Computed values

| compound | symmetry | theory | CBM effective mass [mₑ] |
|---|---|---|---|
| CuMoO₄ | P-1 | r²SCAN | 13.00 |